Calculated properties

According to ωB97M-V/SMD//B3LYP-D4, the second intermediate in the aqueous cleavage of the Ge-H bond of GeH(GeH3)2-H (a cluster model of germanium) by water (helped by ethylenediamine) (3 further explicit waters, etchant at 1 mol/L, associative path; at this point: with the bond broken and a new group on the center) has an intrinsic atomic orbital charge on the central Ge of 0.56 e, an intrinsic atomic orbital charge on the leaving H of -0.57 e and a Ge-O Wiberg bond order (new bond) of 0.74.

At the ωB97M-V/SMD//B3LYP-D4 level, the second intermediate in the aqueous cleavage of the Ge-H bond of Ge(GeH3)2F-H (a cluster model of germanium) by OH⁻ (3 further explicit waters, etchant at 1 mol/L, associative path; at this point: with the bond broken and a new group on the center) shows an intrinsic atomic orbital charge on the central Ge of 0.94 e, an intrinsic atomic orbital charge on the leaving H of -0.54 e and a Ge-O Wiberg bond order (new bond) of 0.81.